Simulation summary

Formula; Symmetry; Method; Result
Hg1 I6 W1; P-1; r2SCAN+rVV10; "ρ 5.81 g/cm^3; ΔE vs. competing phases 44 meV/atom; E_coh 2.40 eV per atom"
Bi1 Pd3; Pm-3m; r2SCAN+rVV10; "ρ 12.91 g/cm^3; E_coh 4.20 eV per atom; density of states at the Fermi energy 0.958 per eV per atom"
Mn4 Ta1 Ti1; P63mc; PBEsol; "ρ 10.00 g/cm^3; ΔE vs. competing phases -1 meV/atom; density of states at the Fermi energy 1.60 per eV per atom"
Ta15CrC16; Im-3m; r2SCAN; "ρ 13.93 g/cm^3; ΔE vs. competing phases 7 meV/atom; E_coh 8.28 eV per atom; density of states at the Fermi energy 0.32 per eV per atom"